Simulation summary

rhombohedral PtCo₃Ni (space group R3m) by r2SCAN → magnetization M 1.31 μB per atom
monoclinic Ca₃Mn₂N₄ (space group C2/m), FM state by PBEsol → magnetization M 0.11 μB per atom
CoPd4 (space group I4/mmm), spins up-up-down by BEEF-vdW → magnetization M 0.24 μB per atom
O (space group P42/mnm), at 3 GPa by r2SCAN+D3(BJ) → magnetization M 1.00 μB per atom
Eu3HgSTe3 (space group R3m), +1% biaxial strain in the (11-20) plane by PBEsol → magnetization M 2.61 μB per atom
orthorhombic LaCrO₃ (space group Imma) by r2SCAN → magnetization M 0.00 μB per atom
monoclinic Rb₂CaMn₂Te₄ (space group C2/m) by HSE06 → magnetization M 0.00 μB per atom
orthorhombic MnB₄ (space group Pnnm), -0.75% uniaxial deformation along [001] by r2SCAN → magnetization M 0.14 μB per atom
rhombohedral Fe₃N₈ (space group R-3m), ↑↑ spin arrangement by PBEsol+SOC → magnetization M 0.31 μB per atom
rhombohedral MgCr₃VS₈ (space group R3m) by optB88-vdW → magnetization M 0.69 μB per atom
trigonal TaMoFe₄ (space group P-3m1), ε_biax = +2.4% in the (0001) plane, all other strains zero by r2SCAN → magnetization M 1.50 μB per atom
cubic RhNi₇ (space group Fm-3m) by r2SCAN → magnetization M 0.76 μB per atom
monoclinic TiV₂CrN₄ (space group P2/m) by SOGGA → magnetization M 0.29 μB per atom
cubic MoF₃ (space group Pm-3m) by HSE06 → magnetization M 0.75 μB per atom
tetragonal BaV₂PbO₆ (space group P4/mmm) by PBEsol → magnetization M 0.07 μB per atom
cubic MgMn₂O₄ by LDA → magnetization M 0.62 μB per atom [measured: MgMn2O4 (phase not stated): saturation moment per atom 0.029 μB (4.2 K, approximate)]
tetragonal USn₃ (space group P4/mmm), (110) biaxial strain, ε = +3% by HSE06 → magnetization M 0.00 μB per atom
orthorhombic FeCuGe (space group Cmcm) by PBEsol → magnetization M 0.00 μB per atom
cubic CeGaO₃ (space group Pm-3m) by PBEsol → magnetization M 0.20 μB per atom
CaReF6 (space group R-3), -0.8% uniaxial strain along [0001] by PBEsol → magnetization M 0.38 μB per atom
tetragonal Mn₃Fe₃Pt₂Ni₂ (space group P4mm) by GAM → magnetization M 2.17 μB per atom
tetragonal Nb₃WFe₂ (space group P4/mmm), spins antiparallel between neighbouring (100) planes by MVS → magnetization M 0.00 μB per atom
tetragonal CrAg₂ (space group I4/mmm) by HSE06 → magnetization M 0.00 μB per atom
tetragonal Ir₅CoAl₄ (space group P4/mmm) by LDA → magnetization M 0.26 μB per atom
trigonal Ca₂CoZnO₂S₂ (space group P3m1) by WC → magnetization M 0.36 μB per atom
rhombohedral KGdSSe (space group R3m), same cell size and shape as KLaSSe by LC-ωPBE → magnetization M 1.75 μB per atom
Ce2GeCl2 (space group P-3m1), at 6 GPa by MS1 → magnetization M 0.39 μB per atom
monoclinic Fe₄Pt₃Pd₂ (space group C2/m) by PBEsol → magnetization M 1.50 μB per atom
orthorhombic C₆H₁₅Cl₃CuN₂O (space group Pna2₁), at 1 GPa by HSE06+D3(BJ) → magnetization M 0.04 μB per atom
tetragonal MnCo₃Ni₁₂ (space group P4/mmm) by HSE06 → magnetization M 1.21 μB per atom
tetragonal CoNi₂Sn (space group P4/mmm) by optB88-vdW+SOC → magnetization M 0.27 μB per atom
cubic Co₇Al (space group Fm-3m), (001) biaxial strain, ε = +0.75% by r2SCAN → magnetization M 1.43 μB per atom